First-principles data

| crystal | space group | system | theory | result |
|---|---|---|---|---|
| (1 0 0) Sr2Pd2Ga surface | Fdd2, No. 43 | film 7.6 angstroms in thickness | r2SCAN meta-GGA | density of states within about 0.2 eV of the Fermi level 0.698 states/eV per atom |
| SrCa2Au3 | P4/mmm | (101) surface, 13.8 Å film | r2SCAN meta-GGA | density of states within about 0.2 eV of the Fermi level 0.645 states/eV per atom |
| (1 0 0) Pd3Au3Cu2 surface | Immm, No. 71 | film 7.8 angstroms in thickness | r2SCAN meta-GGA | density of states within about 0.2 eV of the Fermi level 0.440 states/eV per atom |
| Hf5Mn4Ga | P4/mmm | (110) surface, 8.9 Å film | DFT (PBEsol) | density of states within about 0.2 eV of the Fermi level 1.089 states/eV per atom; spin polarisation near the Fermi level -47.75 %; largest spin moment on one atom 2.496 μB |